Simulation summary

transition-state theory on r2SCAN-D4//PBE0-D3(BJ) gives the gas-phase reaction Ga(NEtMe)3 + HF → GaF(NEtMe)2 + HNEtMe (remark: not checked against measurements; the reactants first form a complex; the barrier from the reactants' complex may be much higher) a log10 of the rate per molecule in s⁻¹ under 100 Pa of the co-reactant (400 °C) of 6.5.
RPBE ΔSCF on r2SCAN+rVV10 geometries gives a C atom (bonded to 2 C and O, and to Ni of the surface) of intact adsorbed hexafluoroacetylacetone (enol) on clean NiSi(010) (Pnma setting, b the shortest axis) (coverage 0.89 per nm²) (remark: not checked against measurements; the thin slab distorts; the surface is metastable, as it has a lower form) a core-level C 1s binding-energy shift (relative to C bonded to O and 2 C in gaseous Hhfac, 1.23, 1.43 and 1.54 Å from its heavy neighbours, after adding the adsorbate-free surface's work function) of -3.44 eV.
optB88-vdW//rev-vdW-DF2 predicts that Al(N(CH3)2)2(iPr-amd) adsorbed on Al-terminated θ-CuAl2(001) (iPr-amd: N,N'-diisopropylacetamidinate) (remark: the same calculation in rev-vdW-DF2 missed its lab check on binding energies) has a harmonic free energy of adsorption at 10 Pa (200 °C) of -0.49 eV, a harmonic free energy of adsorption at 10 Pa (300 °C) of -0.12 eV and a harmonic free energy of adsorption at 10 Pa (400 °C) of 0.25 eV.
transition-state theory on optB88-vdW//r2SCAN+rVV10 gives the reaction [C4H9S]* + Ru(EtCp)2 → EtCp* + [C4H9S]Ru(EtCp) (Ru(EtCp)2 = bis(ethylcyclopentadienyl)ruthenium) at a full inhibitor layer of butanethiol (bound by BuSH → C4H9S* + ½ H2; 6.1 per nm²), less one molecule per cell, on bare Cu(111) (1.48 nm² cell, gas at 10 Pa) (remark: not checked against measurements; a higher saddle may lie on the way; an inhibitor lifts off the surface, over an unknown barrier; an unconfirmed saddle; includes a rearrangement of the surface; the top may be a constrained point on the way into the layer; with estimated vibrations) a log10 of the net rate per site in s⁻¹, ignoring competing reactions (150 °C) of -27.3, a log10 of the net rate per site in s⁻¹, ignoring competing reactions (250 °C) of -21.3 and a log10 of the net rate per site in s⁻¹, ignoring competing reactions (350 °C) of -17.2.
DFT (r2SCAN) predicts that (Mg, Ge)-codoped w-GaN with Mg on 4.17% and Ge on 4.17% of cation sites (stress-free, one quasi-random Ga44Mg2Ge2N48 cell) (remark: not checked against measurements) has an electromechanical coupling kt² of 1.5 %.
a collision-limit estimate on PBE0-D3(BJ) predicts that the gas-phase reaction Ru(C2Me2)(CO)4 → Ru(C2Me2)(CO)3 + CO (C2Me2: 2-butyne) (remark: not checked against measurements) has a log10 of an upper bound on the high-pressure rate constant in s⁻¹ (200 °C) of 8.1, a log10 of an upper bound on the high-pressure rate constant in s⁻¹ (300 °C) of 9.8 and a log10 of an upper bound on the high-pressure rate constant in s⁻¹ (400 °C) of 11.0.
PBEsol on r2SCAN+rVV10 geometries gives a vacuum-separated Hf₀.₅Zr₀.₅O₂ (111) slab containing 2 cation planes and constructed from the non-centrosymmetric orthorhombic structure (space group Pca2_1) (polar axis c, Hf and Zr in alternate planes, with 4 H2O taken up on each face per 45 Å² cell) (remark: the same calculation in r2SCAN+rVV10 missed its lab check; includes the effect of the field from its faces' net charge) an energy change from the bare film (per H2O taken up, negative if favorable) of -1.132 eV.
hybrid DFT (HSE06) predicts that Ni on Si's site in diamond cubic Si (Fd-3m) (charge +1, spin 1/2, about C3v symmetry, nucleus: Si with 4 Si at 2.35 to 2.37 Å, 5.99 Å from the atom with the most spin, mean of 3 alike) (remark: sensitive to the k-mesh; the isotropic part lacks core polarization) has an isotropic ²⁹Si hyperfine coupling a of -4.97 MHz and an axial ²⁹Si hyperfine coupling b (A∥ = a + 2b) of -1.49 MHz.
a collision-limit estimate on ωB97M(2)//PBE0-D3(BJ) predicts that the gas-phase reaction SiH4 → SiH3 + H (remark: not checked against measurements) has a log10 of an upper bound on the high-pressure rate constant in s⁻¹ (200 °C) of -25.3, a log10 of an upper bound on the high-pressure rate constant in s⁻¹ (300 °C) of -17.9 and a log10 of an upper bound on the high-pressure rate constant in s⁻¹ (400 °C) of -12.6.
r2SCAN with HSE06 band edges predicts that a Znᵢ center in cubic BAs (remark: a lower state may be missing; may be too deep; only probably shallow) has a transition level above valence band (+1/0) of 1.65 eV and a transition level below conduction band (+1/0) of 0.18 eV.
RPBE-D3//r2SCAN+rVV10 gives AlMe3 adsorbed on fluorinated β-Ga2O3(010), with 2.9 terminal F and 8.7 bridging F per nm² (coverage 0.73 per nm², intact) (remark: not checked against measurements; partly dissociated, with a bond stretched by over 18%; the surface is metastable, as it has a lower form; at best metastable, as a reacted form is lower in r2SCAN+rVV10) an adsorption energy (against half a free Al2Me6 molecule) of -1.25 eV.
rev-vdW-DF2 gives MoOCl4 adsorbed on Mo(110) precovered with 5.3 O per nm² (1.12 nm² cell) (remark: the layer rearranges into a higher form than its reference, and a lower one may exist; an adsorbed state may be short-lived; it may split as it lands) a shortest bond from adsorbate Mo to surface Mo of 2.60 Å, a shortest bond from adsorbate Cl to surface Mo of 2.53 Å, a shortest bond from adsorbate O to surface Mo of 2.11 Å, a longest Mo-Cl bond length within the adsorbate of 2.70 Å and a Mo-O bond length within the adsorbate of 2.12 Å.
RPBE//r2SCAN+rVV10 predicts that the reaction SiH2CH3* + H* → SiH2* + CH4(g) (elimination from an adsorbed fragment; the group's CH3 leaves with the other site's H) at neighbouring atoms of two dimers in one row (Ge-SiH2CH3 and Ge-H) on otherwise hydrogen-covered silicon (001)-(2×1) surface (2.36 nm² cell) (remark: not checked against measurements; the path's product lies well above the lowest) has a reaction energy (to the separated products) of 1.66 eV, a reaction energy (to the adsorbed products, before desorption) of 1.79 eV and a desorption energy of the gaseous product of -0.12 eV.
RPBE//r2SCAN+rVV10 predicts that the reaction O-Hf(C5H5)(NMe2)2* + O3 → O-Hf(C5H5)(NMe2)(NMeCH2-OOOH)* (oxidant's insertion; following O-H* + HfCp(NMe2)3 → O-Hf(C5H5)(NMe2)2* + HNMe2; the grafted Hf is bonded to one O of the surface) on alpha-cristobalite SiO₂ (101) surface, single silanol coverage 4.9 /nm² (1.63 nm² cell) (remark: not checked against measurements; an electron probably moves on adsorption; the surface has already gained unpaired spins) has an adsorption energy before reaction (negative if bound) of -0.03 eV.
harmonic transition-state theory on optB88-vdW//rev-vdW-DF2 predicts that conversion of surface-bound cyclo[C(CHC)CHCHCHCHCH] to cyclo[C(CC)CHCHCHCHCH] by O adatoms, with OH* as co-product, on Ru(101̄5) (remark: the same calculation in rev-vdW-DF2 missed its lab check on barriers) has a log10 of the forward rate constant in s⁻¹ (200 °C, per site at unit coverages) of -4.1, a log10 of the forward rate constant in s⁻¹ (300 °C, per site at unit coverages) of -1.1, a log10 of the forward rate constant in s⁻¹ (400 °C, per site at unit coverages) of 1.1 and a log10 of the backward rate constant in s⁻¹ (300 °C, per site at unit coverages) of 2.7.
HSE06 on r2SCAN geometries predicts that an extra Rb atom in hydrogenated amorphous silicon nitride (SiN:H) with 20% H (charge +1, Fermi level at mid-gap, mean over cells' lowest sites) (remark: not checked against measurements; the glass is a bond-switching model; the guest binds to a flaw of the glass in some cells) has a solution energy (against a free Rb atom) of -1.56 eV.